crystal, symmetry, system, functional, remark, result
Al5 As4 Ga3 P4, #1, -, HSE, -, calculated band gap 0.00 eV
FeCo₃N (iron cobalt nitride), #221, "+2.4% [110] uniaxial strain, lateral dimensions fixed", HSE, -, calculated band gap 0.00 eV
Ge4 Pb5 Si7, #6, -, PET-MAD-S 1.6 (machine-learned potential), -, enthalpy of formation 0.28 eV per atom
ZrTaCoSi2, I-4m2, -, GGA-PBEsol, -, calculated band gap 0.00 eV
Be1 Cd7 S6 Se2, #156, (112̄0)-plane biaxial strain: -2%, GGA-PBEsol, -, volume per atom 23.7 Å3/atom
Ti-Au-Ag compound TiAuAg, #107, -, DFT-LDA, -, total magnetic moment per atom 0.00 μB per atom
infinite-layer YNiO2, P4/mmm, -, GGA-PBEsol, -, density of states N(E) averaged over approximately E_F ± 0.2 eV 0.318 states/eV per atom; mean carrier speed at the Fermi energy 5.000 10⁵ m/s; spin polarization P close to the Fermi level -6.34 %
wolframite indium orthoniobate, -, -, DSH, -, calculated minimum direct band gap 5.959 eV
Os2PO5, I41/amd, -3% uniaxial strain along [001], BLYP, -, density of states N(E) averaged over approximately E_F ± 0.4 eV 0.144 states/eV per atom
As2 Fe3 O8, #2, (001)-plane biaxial strain: -2%, HSE, -, longest center-to-vertex distance in the As coordination polyhedron 1.694 angstrom; strain component in the direction normal to (001) 1.814 %
MnAl6, Cmcm, -, HSE, -, volume per atom 15.0 Å3/atom
PdNi₂B (palladium nickel boride), #63, -, MACE-MPA-0 (machine-learned potential), -, G_VRH 68.69 GPa; E_Hill 185.1 GPa; ν (Hill average) 0.347; longitudinal sound velocity v_l (polycrystalline) 5.656 km/s; shear sound speed (polycrystalline) 2.735 km/s; Debye temperature from elastic constants 416.5 K
TiMoTaO₆ (titanium molybdenum tantalum oxide), #163, under uniaxial strain of -1.5% in the [112̄0] direction, SevenNet-0 (machine-learned potential), -, volume per atom 11.7 Å3/atom
Ru₆Al₅Si (ruthenium aluminum silicide), #65, -, GGA-PBEsol, -, volume per atom 13.0 Å3/atom
In3GaAl2As5P, Cm, -, GGA-PBEsol, -, volume per atom 24.9 Å3/atom
Ti4AgAl5, P4/mmm, +2.4% uniaxial strain along [001], vdW-DF3-opt1, -, "density of states N(E) averaged over approximately E_F ± 0.2 eV 0.737 states/eV per atom; strain energy 2.449 meV atom⁻¹; σ (uniaxial, tension positive) 2.135 GPa"
Ti-Cr compound Ti₂Cr, #139, (001)-plane biaxial strain: +3%, SCAN, -, volume per atom 15.3 Å3/atom
Hg2 S3 Sn4 Te3, #6, P = 2 GPa, HSE, -, volume per atom 28.5 Å3/atom
Ca₃Ag₂Sn₂As₄ (calcium silver tin arsenide), #164, (0001)-plane biaxial strain: +1%, r²SCAN+rVV10, -, volume per atom 25.6 Å3/atom
FeNiPt6, I4/mmm, -, v2-sregTM, -, density of states N(E) averaged over approximately E_F ± 0.2 eV 0.753 states/eV per atom; spin polarization P close to the Fermi level -21.37 %; max. atomic spin moment m_s 3.239 μB
InScAl₂N₄ (indium scandium aluminum nitride), #119, -, HSE, -, average electron effective mass 0.48 m_e
Mg2Hg3Te5, I-4m2, -0.8% biaxial strain in the (001) plane, HSE, -, strain component in the direction normal to (001) 1.048 %
Cd3 Pb1 Se1 Te3, #25, -, B3LYP, -, calculated band gap 2.08 eV
SnPt₃S₈ (tin platinum sulfide), #164, same cell size and shape as SnPt₃Se₈, r²SCAN-L, -, calculated band gap 0.57 eV
C₃H₉Br₂IS, #15, P = 4 GPa, DD-RSH-CAM, -, calculated minimum direct band gap 4.465 eV
NiWO4, P2/c, +4.5% uniaxial strain along [010], B1WC, -, total magnetic moment per atom 0.33 μB per atom
SnGe2SSe2, P3m1, -, SOGGA11, -, volume per atom 21.5 Å3/atom
Pt-Cu compound PtCu₃, #25, "-3% [010] uniaxial strain, lateral dimensions fixed", r²SCAN, -, optical reflectance for 589 nm light 61.83 %; refractive index at a wavelength of 589 nm 2.523; Im(ñ) at 589 nm 3.746; refractive index at a wavelength of 193 nm 1.371; Im(ñ) at 193 nm 1.703
SrSiO₃ (strontium metasilicate), #221, (001)-plane biaxial strain: -1.5%, TASK, doubtful, harmonic mean of the directional hole effective masses 1.059 m_e
As1 Ca4 Cl1 S2, #139, -, GGA-PBEsol, -, bulk elastic modulus 51 GPa
C1 Co1 Cr1 Fe1 Y1, #47, (001)-plane biaxial strain: -1.5%, PBEsol+DMFT, -, largest long-lived d-shell local moment in the paramagnetic state 1.462 μB; largest instantaneous d-shell magnetic moment 2.346 μB
Y₂MnS₄ (yttrium manganese sulfide), #36, spins antiparallel between neighbouring (001) planes, r²SCAN, -, calculated band gap 0.84 eV